Computed values

* Ce2In in P63/mmc, (11-20) surface, 10.7 Å film: DFT (PBEsol) work function 3.7 eV
* AlNi₂P in P2₁/c, (010) facet, thickness t = 13.6 Å: r2SCAN+rVV10 work function 4.8 eV
* AlCuV in P4/nmm, (100) facet, thickness t = 7.6 Å: DFT-LDA work function 4.0 eV
* PdPtFe₃Mn in Pmm2, (110) facet, thickness t = 8.5 Å: r2SCAN meta-GGA work function 4.8 eV